Simulation summary

With ωB97M-V//ωB97X-D3(BJ), we obtain for gaseous Ga(OMe) (name: methoxogallium) (remark: not checked against measurements) a vertical ionization energy of 9.39 eV and an adiabatic ionization energy of 8.91 eV.

Calculations on an isolated pair of neutral Rb and La atoms (lowest electronic state found, spin-unrestricted) with scalar-relativistic PBE0 (remark: unlike r2SCAN's) yield a net number of unpaired spins (0.6 Å apart) of 2, a net number of unpaired spins (1.2 Å apart) of 0.00, a net number of unpaired spins (1.5 Å apart) of 2 and a net number of unpaired spins (1.6 Å apart) of 2.

With transition-state theory on optB88-vdW//r2SCAN+rVV10, we obtain for MoO2Cl2 adsorbed on 4H-SiC(0001), with one H on each top Si atom (0.98 nm² cell) (remark: not checked against measurements; on the hexagonally stacked one of this polytype's two terraces) a log10 of the rate constant of molecular desorption in s⁻¹ (150 °C) of 12.9.

With RPBE//rev-vdW-DF2, we obtain for the reaction AlH(CH3)2Cl* + RuCl(CO)3* → Ru(CH3)Cl(CO)3* + AlH(CH3)Cl* on the Al-terminated RuAl(100) surface (remark: this method puts whole depositions too far uphill) a reaction energy (each species adsorbed separately) of 0.52 eV.

With transition-state theory on ωB97M-V//r2SCAN+rVV10, we obtain for bis(tert-butylimido)bis(dimethylamido)molybdenum adsorbed on amorphous Ta2O5 with 4.7 OH per nm² (1.27 nm² cell, gas at 10 Pa) (remark: not checked against measurements; a lower, reacted state exists; crowded by its periodic images; one patch of a glass that a learned potential made; the slab has a lower form) a log10 of the equilibrium fractional coverage by the intact molecule, ignoring reactions (250 °C) of -0.1.

With HSE06 on r2SCAN geometries, we obtain for an O atom (bonded to 2 In and 1 Zn at 2.03 to 2.24 Å) in amorphous InGaZnO_x (In/Ga/Zn molar ratio 3/1/2) (sample 2, generated by quenching, no defect introduced) (remark: such values missed their lab check; a learned potential made the glass) a quadrupole coupling C_Q of ¹⁷O of -2.71 MHz.

With transition-state theory on HSE06-D3(BJ)//r2SCAN+rVV10, we obtain for the reaction MoO2Cl* + H2 → (MoO2Cl·H2)* (with its H-H bond parted) on amorphous WO3 with 4.1 OH per nm² (a model of tungsten's native oxide), carrying the product of O-H* + MoO2Cl2 → O-MoO2Cl* + HCl (1.46 nm² supercell, gas pressure 10 Pa) (remark: not checked against measurements; a spin crossing wasn't calculated; one patch of a glass that a learned potential made; the path was followed in a higher electronic state; the precursor's own reaction is doubtful; with estimated vibrations) a log10 of the rate constant of the reaction from the adsorbed state in s⁻¹ (250 °C) of -6.8.

With B2GP-PLYP-D3(BJ)//ωB97X-D3(BJ), we obtain for the gas-phase dissociative ionization e⁻ + SiH3(Me-amd) → SiH2(Me-amd) + H⁺ + 2 e⁻ (Me-amd: N,N'-dimethylacetamidinato) (remark: not checked against measurements) a thermochemical threshold energy at 0 K of 17.37 eV.

Calculations on a nitrogen dopant on an oxygen site in MgAl2O4 spinel (Fd-3m) (Δμi = 0 for all elements, relative to the elemental phases) with rev-vdW-DF2 with HSE06 band edges (remark: not checked against measurements) yield a formation energy with Fermi level in mid gap of 5.35 eV and a most stable charge with Fermi level in mid gap of -1 e.

Calculations on the complex formed by carbon on a lattice site and an oxygen interstitial in diamond cubic Si (charge 0, Cs symmetry, local vibrational mode: the 4th highest of 5) with r²SCAN yield a harmonic wavenumber of 614 cm-1, a harmonic wavenumber (¹⁸O in place of ¹⁶O at the defect's O) of 613 cm-1 and a harmonic wavenumber (¹³C in place of ¹²C at the defect's C) of 605 cm-1.

Calculations on the reaction [C2H3O2]* + TiCl4 → Cl* + [C2H3O2]TiCl3 at a full inhibitor layer of acetic acid (bound by AcOH + OH* → C2H3O2* + H2O; 3.4 per nm²) on amorphous SiO2 with 4.1×10¹⁴ OH/cm² (1.45 nm² supercell, gas pressure 10 Pa) with transition-state theory on HSE06-D3(BJ)//r2SCAN+rVV10 (remark: not checked against measurements; an unconfirmed saddle; one patch of a glass that a learned potential made; the slab has a lower form; with estimated vibrations) yield a log10 of the rate constant of the reaction from the adsorbed state in s⁻¹ (250 °C) of -1.0.

With r²SCAN, we obtain for a regular Si-O bond near the interface of SiO2 on GaN(1-100) (1.3 Å into the amorphous SiO2 from interface 1, total charge 0, reaction: Si-O + H2 → Si-H + H-O) (remark: one path at one site in one model; not checked against measurements) an energy of the initial state relative to the neutral site alone and H2 in the gas of 0.19 eV, an energy of the transition state relative to the neutral site alone and H2 in the gas of 3.08 eV and an energy of the final state relative to the neutral site alone and H2 in the gas of 1.73 eV.